Hg2TeBr3 (P21/c), neutral Hg vacancy (4-fold site), 24-atom cell, from the pure elements; PET-OMat-S+D3(BJ) (machine-learned potential); energy of formation: 1.6 eV
ZrNbSb (I4/mmm, No. 139), neutral Zr antisite on the Nb site, calculated in a cell of 30 atoms; PBEsol; mean density of states in a window of roughly ±0.4 eV centred on E_F: 0.552 states/eV per atom
PbFCl-type BaFI(100) slab, film thickness 9.2 Å; HSE06@PBE; E_vac − E_CBM: 1.3 eV
IrCo8(001) slab (I4/mmm, No. 139), film thickness 5.3 Å; PBEsol; electron work function: 4.9 eV